Calculations on tetragonal TaCoNi2 in I-4m2 with MS-PBEl (remark: doubtful: it includes the strain energy of another functional's geometry) yield a formation energy of -0.26 eV atom⁻¹.
Calculations on rhombohedral Sc4AgCu2Ga in R-3m with vdW-DF2 (remark: doubtful: it includes the strain energy of another functional's geometry) yield a formation energy of -0.32 eV atom⁻¹.
Calculations on tetragonal La5Ag4Al in P4/mmm with LDA (remark: doubtful: it includes the strain energy of another functional's geometry) yield a formation energy of -0.25 eV atom⁻¹.
With optB88-vdW, we obtain for tetragonal MgPt2Al in P4/mmm (remark: doubtful: it includes the strain energy of another functional's geometry) a formation energy of -0.97 eV atom⁻¹.